Calculations on calcium chromium oxide (CaCr<sub>4</sub>O<sub>8</sub>) (R-3m) with r2SCAN+U yield a permittivity at 633 nm (ε1) of 3.4 and a permittivity at 633 nm (ε2) of 1.1.